DFT results

Compound; Space group; Case; Theory; Remark; ²⁷Al isotropic hyperfine coupling constant [MHz]; ²⁷Al anisotropic hyperfine constant b (A∥ = a + 2b) [MHz]
wurtzite AlN; P63mc; Zn on Al's site next to a vacancy of N, charge -1, spin 1/2, about Cs symmetry, nucleus: Al with 3 N at 1.90 to 1.94 Å, 3.11 Å from the atom with the most spin, mean of 2 alike; HSE06; the isotropic part lacks core polarization; 144; 15.3